When tetragonal MgCu2F12 in P-4m2 (under 1 GPa) is calculated with PBE0, the calculated band gap is 2.29 eV.
When monoclinic Au2HfSe3 in C2/m is calculated with SOGGA, the calculated band gap is 0.25 eV.
When CoNi2Ag3In6 in Pm is calculated with HSE06, the calculated band gap is 0.00 eV.
When BaAu3Ni2 in P6/mmm is calculated with r2SCAN+rVV10, the calculated band gap is 0.00 eV.
When ScAu2Ga7 in I4/mmm is calculated with vdW-DF3-opt1, the calculated band gap is 0.00 eV.
We ran r2SCAN+D3(BJ) on La2SnI2 in R-3m and found that its calculated band gap is 0.46 eV.
When CrPS2 in C2/m is calculated with HSE12s, the calculated band gap is 0.00 eV.
We ran GW (G0W0 from r2SCAN) on triclinic C10H6Cl2N2S2 in P-1 and found that its calculated band gap is 4.41 eV.